When an In atom (bonded to 5 O; to 6 O without the defect; 3.52 Å from the defect) at an O vacancy holding one H (charge -1; as H on metal; the missing O was bonded to 2 In and 1 Ga; nearest metals Ga at 1.7 Å, In at 1.8 Å, In at 2.2 Å, Ga at 3.3 Å and Zn at 3.5 Å) in amorphous InGaZnO$_{4}$ quenched at 3 K/ps is calculated with DFT (r2SCAN) (remark: such values missed their lab check, which had only other elements; a learned potential made the glass; it may ionize in a larger cell; metals trap two of the electrons, and in HSE06 such forms are almost never as stable as charge +1), the ¹¹⁵In quadrupolar coupling constant C_Q is 200 MHz and the asymmetry η$_{Q}$ of the quadrupole coupling tensor is 0.85.
When an In atom (with a share of the trapped electrons; neighbours O at 2.08, 2.13 and 2.26 Å; nearest metal Ga at 2.59 Å; 3.59 Å from the defect) at interstitial H (charge -1; as a hydroxyl; nearest metals In at 2.6 Å, In at 2.7 Å, Ga at 2.9 Å, Ga at 3.0 Å and Ga at 3.2 Å) in amorphous indium-gallium oxide (1:2 In:Ga) is calculated with LAK on r²SCAN geometries (remark: such values missed their lab check, which had only other elements; a learned potential made the glass; metals trap two of the electrons, and in HSE06 such forms are almost never as stable as charge +1; includes a lasting rearrangement of the glass), the ¹¹⁵In quadrupolar coupling constant C_Q is -436 MHz and the asymmetry η$_{Q}$ of the quadrupole coupling tensor is 0.37.
We ran DFT (r2SCAN) on an In atom (bonded to 5 O; 2.14 Å from the defect) at an O vacancy (charge +2; the missing O was bonded to 4 In; nearest metals In at 2.1 Å, In at 2.2 Å, In at 2.3 Å, In at 2.7 Å and In at 3.5 Å) in amorphous In2O3 (remark: such values missed their lab check, which had only other elements; a learned potential made the glass; the structure isn't a minimum in HSE06; includes a lasting rearrangement of the glass) and found that its ¹¹⁵In quadrupolar coupling constant C_Q is -175 MHz and its asymmetry η$_{Q}$ of the quadrupole coupling tensor is 0.26.
When an In atom (bonded to 5 O at 2.08 to 2.19 Å) in amorphous In-Ga-Zn oxide (In:Ga:Zn = 3:2:1) (defect-free, quenched sample 1) is calculated with DFT (r2SCAN) (remark: such values missed their lab check, which had only other elements; a learned potential made the glass), the ¹¹⁵In quadrupolar coupling constant C_Q is 188 MHz and the asymmetry η$_{Q}$ of the quadrupole coupling tensor is 0.77.
We ran DFT (r2SCAN) on an In atom (bonded to 6 O; 3.59 Å from the defect) at interstitial H (charge -1; as H on metal; nearest metals In at 1.9 Å, In at 2.2 Å, In at 2.5 Å, In at 3.4 Å and In at 3.6 Å) in amorphous oxide with a metal composition of In:Ga:Zn = 10:1:1 (remark: such values missed their lab check, which had only other elements; a learned potential made the glass; usually not the lowest form at this charge; includes a lasting rearrangement of the glass; the sign means little, as η is near 1) and found that its ¹¹⁵In quadrupolar coupling constant C_Q is -56 MHz and its asymmetry η$_{Q}$ of the quadrupole coupling tensor is 0.95.
We ran HSE06 on r²SCAN geometries on an In atom (bonded to 5 O; 3.64 Å from the defect) at interstitial H (charge -1; as H on metal; nearest metals Zn at 1.8 Å, In at 1.8 Å, Ga at 2.3 Å, Zn at 2.6 Å and In at 3.5 Å) in amorphous oxide with a metal composition of In:Ga:Zn = 3:1:2 (remark: such values missed their lab check, which had only other elements; a learned potential made the glass; usually not the lowest form at this charge) and found that its ¹¹⁵In quadrupolar coupling constant C_Q is -297 MHz.
We ran r²SCAN with semicore states on an In atom (bonded to 5 O at 1.99 to 2.31 Å) in amorphous indium-gallium oxide (3:1 In:Ga) (sample 4, generated by quenching, no defect introduced) (remark: such values missed their lab check, which had only other elements; a learned potential made the glass) and found that its ¹¹⁵In quadrupolar coupling constant C_Q is -444 MHz.
When an In atom (bonded to 6 O; 3.12 Å from the defect) at interstitial H (charge +1; as a hydroxyl; nearest metals Ga at 2.3 Å, Zn at 2.5 Å, In at 2.7 Å, Ga at 2.7 Å and Zn at 2.8 Å) in amorphous oxide with a metal composition of In:Ga:Zn = 2:1:1 is calculated with DFT (r2SCAN) (remark: such values missed their lab check, which had only other elements; a learned potential made the glass), the ¹¹⁵In quadrupolar coupling constant C_Q is -178 MHz and the asymmetry η$_{Q}$ of the quadrupole coupling tensor is 0.70.
We ran HSE06 on r²SCAN geometries on an In atom (bonded to 5 O at 2.04 to 2.26 Å) in amorphous oxide with a metal composition of In:Ga:Zn = 4:2:3 (sample 1, generated by quenching, no defect introduced) (remark: such values missed their lab check, which had only other elements; a learned potential made the glass) and found that its ¹¹⁵In quadrupolar coupling constant C_Q is -336 MHz.
When an In atom (bonded to 5 O; 3.68 Å from the defect) at an O vacancy (charge 0; the missing O was bonded to 1 In, 1 Ga and 1 Zn; nearest metals Ga at 1.6 Å, Zn at 1.6 Å, In at 2.0 Å, In at 3.5 Å and Ga at 3.6 Å) in amorphous oxide with a metal composition of In:Ga:Zn = 2:1:2 is calculated with DFT (r2SCAN) (remark: such values missed their lab check, which had only other elements; a learned potential made the glass), the ¹¹⁵In quadrupolar coupling constant C_Q is -162 MHz and the asymmetry η$_{Q}$ of the quadrupole coupling tensor is 0.85.